Calculated properties

Ca2Pt3Sn (R-3m), point defect Au(Pt), 1 out of 12
functional: HSE06
substitution energy: 0.87 eV

Na2LiRhH6 (Fm-3m), Mg substituting for Li, 1 in 4
functional: MACE-MPA-0 (machine-learned potential)
substitution energy: 0.78 eV

Ta2N (P-31m), point defect B(N) (site 2 of 2), 1 out of 9
functional: HSE06
substitution energy: 1.16 eV

Y6NiBr10 (P-1), point defect Se(Br) (site 4 of 5), 1 out of 20
functional: PBEsol
substitution energy: 1.00 eV

ZrTiN (Pmn21), O substituting for N, 1 in 8
functional: PBEsol
substitution energy: -1.53 eV

fluorite-type PtIn2, point defect Hg(In), 1 out of 16
functional: HSE06
substitution energy: 0.73 eV

Mg2Cd4Se5Te (P1), point defect P(Se) (site 5 of 5), 1 out of 20
functional: MACE-MPA-0 (machine-learned potential)
substitution energy: 1.36 eV

V2Mo2Ge3Si5 (Amm2), point defect W(V) (next to 3 Ge and 7 Si), 1 out of 6
functional: rev-vdW-DF2
remark: doubtful: it includes the strain energy of another functional's geometry
substitution energy: 0.28 eV

Sc4GeAsTe2 (P2/m), point defect Sb(As), 1 out of 4
functional: PBEsol
substitution energy: 1.07 eV

Ti5Rh3 (Im-3m), point defect Co(Rh), 1 out of 12
functional: PET-OMat-S (machine-learned potential)
substitution energy: 1.00 eV

Ga5Al3Te3Se5 (P3m1), point defect Bi(Se) (site 5 of 5), 1 out of 15
functional: rVV10
substitution energy: 1.72 eV

D019 MoCo3 (P6_3/mmc), point defect Ag(Co), 1 out of 18
functional: PET-OMat-S (machine-learned potential)
substitution energy: 2.06 eV

Fe3PdNi4 (Pmma), Co substituting for Fe (site 3 of 3), 1 in 12
functional: PBEsol
substitution energy: 0.20 eV

α-AgGaO2, point defect Sc(Ga), 1 out of 7
functional: PET-OMat-S+D3(BJ) (machine-learned potential)
substitution energy: -3.80 eV

antiperovskite Co3CuN, point defect C(N), 1 out of 8
functional: r2SCAN
substitution energy: 0.67 eV

LiAg3Br4 (I-42m), point defect Cd(Li), 1 out of 4
functional: PET-OMat-S+D3(BJ) (machine-learned potential)
substitution energy: 2.55 eV